First-principles data

According to PBEsol on HSE06 geometries, a Si vacancy (charge -2; 8.9 Å into the Si0.75Ge0.25 from the interface; nearest its centre are Si at 1.2 Å, Si at 2.1 Å and Si at 2.1 Å) in a stack of SiO2 on strained Si0.75Ge0.25(001) lattice-matched in plane to Si (remark: atoms' shifts narrowly missed their lab check; one small model of the interface; the alloy is an ordered stand-in) has a defect-induced Ge 2p core-level binding-energy shift without final-state effects, for an individual atom 3.9 Å from the defect centre of -0.60 eV and a defect-induced Si 2p core-level binding-energy shift without final-state effects, for an individual atom 4.4 Å from the defect centre of -0.44 eV. At the PBEsol on HSE06 geometries level, a Ge dangling bond (backed by three Ge) (charge -1; 0.5 Å into the Ge from the interface; nearest its centre are Ge at 0.0 Å, Ge at 2.5 Å and Ge at 2.5 Å) in a stack of Ge(111)–GeO2 interface (remark: atoms' shifts narrowly missed their lab check; one small model of the interface) shows a defect-induced Ge 2p core-level binding-energy shift without final-state effects, for an individual atom 0.0 Å from the defect centre of -0.76 eV, a mean defect-induced chemical shift of the germanium 2p binding energy (initial state, 3 atoms at 2.5 Å from the defect centre) of -0.42 eV, a defect-induced O 1s core-level binding-energy shift without final-state effects, for an individual atom 3.1 Å from the defect centre of -0.19 eV, a defect-induced O 1s core-level binding-energy shift without final-state effects, for an individual atom 3.4 Å from the defect centre of -0.24 eV, a mean defect-induced chemical shift of the oxygen 1s binding energy (initial state, 2 atoms at 3.7 Å from the defect centre) of -0.20 eV and a defect-induced Ge 2p core-level binding-energy shift without final-state effects, for an individual atom 3.7 Å from the defect centre of -0.20 eV. At the PBEsol on HSE06 geometries level, a Ge dangling bond (backed by two Ge and one O) with added F (charge 0; 0.2 Å into the amorphous HfO2 from the interface; nearest its centre are F at 0.9 Å, Ge at 0.9 Å and O at 2.1 Å) in a stack of HfO2 on Ge(001) (remark: atoms' shifts narrowly missed their lab check; one small model of the interface) shows a defect-induced Ge 2p core-level binding-energy shift without final-state effects, for an individual atom 0.9 Å from the defect centre of 0.32 eV, a defect-induced O 1s core-level binding-energy shift without final-state effects, for an individual atom 2.1 Å from the defect centre of 0.02 eV, a defect-induced Ge 2p core-level binding-energy shift without final-state effects, for an individual atom 2.8 Å from the defect centre of 0.08 eV, a defect-induced Ge 2p core-level binding-energy shift without final-state effects, for an individual atom 3.0 Å from the defect centre of 0.09 eV, a defect-induced O 1s core-level binding-energy shift without final-state effects, for an individual atom 3.1 Å from the defect centre of -0.21 eV and a defect-induced O 1s core-level binding-energy shift without final-state effects, for an individual atom 3.3 Å from the defect centre of -0.30 eV. At the PBEsol on HSE06 geometries level, a Ge dangling bond (backed by two Ge and one Si) with added F (charge 0; 0.2 Å into the amorphous SiO2 from the interface; nearest its centre are F at 0.9 Å, Ge at 0.9 Å and Si at 2.8 Å) in a stack of SiO2 on relaxed Si0.25Ge0.75(001) (remark: atoms' shifts narrowly missed their lab check; one small model of the interface; the alloy is an ordered stand-in) shows a defect-induced Ge 2p core-level binding-energy shift without final-state effects, for an individual atom 0.9 Å from the defect centre of 0.38 eV, a defect-induced Si 2p core-level binding-energy shift without final-state effects, for an individual atom 2.8 Å from the defect centre of 0.03 eV, a defect-induced Ge 2p core-level binding-energy shift without final-state effects, for an individual atom 2.9 Å from the defect centre of 0.01 eV, a defect-induced O 1s core-level binding-energy shift without final-state effects, for an individual atom 3.0 Å from the defect centre of -0.10 eV, a defect-induced Ge 2p core-level binding-energy shift without final-state effects, for an individual atom 3.0 Å from the defect centre of 0.02 eV and a defect-induced O 1s core-level binding-energy shift without final-state effects, for an individual atom 3.3 Å from the defect centre of 0.02 eV.